Simulation summary

Ca₂LiNTe (P4/mmm), neutral vacant Te site, pure-element reservoirs, 30-atom supercell
functional: PET-OMat-S (machine-learned potential)
energy of formation: 3.90 eV

Cu₃Pd₃Sn₂ (Pmm2), neutral antisite Pd on the Cu sublattice (site 1 of 2), pure-element reservoirs, 32-atom supercell
functional: r²SCAN
energy of formation: -0.67 eV

TaNbC2 (P-1), neutral Ta vacancy (site 2 of 2), 32-atom cell, from the pure elements
functional: r2SCAN+D3(BJ)-ATM+SOC
remark: doubtful: it includes the strain energy of another functional's geometry
energy of formation: 4.66 eV

CrPt6Sb (P4/mmm), neutral Pt vacancy (next to 8 Pt and 4 Sb), 32-atom cell, from the pure elements
functional: MS-PBEl
remark: doubtful: it includes the strain energy of another functional's geometry
energy of formation: 0.18 eV

Cs2NaWF6 (Fm-3m), neutral Na interstitial, 30-atom cell, from the pure elements
functional: r2SCAN-L
remark: doubtful: it includes the strain energy of another functional's geometry
energy of formation: 1.39 eV

Al2BiSbO8 (Cmmm), neutral Sb-on-Al antisite, 24-atom cell, from the pure elements
functional: r2SCAN+rVV10
remark: doubtful: it includes the strain energy of another functional's geometry
energy of formation: 5.33 eV

In2Ga3P3S3 (Pm), neutral S interstitial, 33-atom cell, from the pure elements
functional: PET-OMat-S (machine-learned potential)
energy of formation: 0.81 eV

Ga2AlSb3 (Cm), neutral Sb vacancy (next to 2 Al and 2 Ga), 36-atom cell, from the pure elements
functional: MS1
remark: doubtful: it includes the strain energy of another functional's geometry
energy of formation: 3.20 eV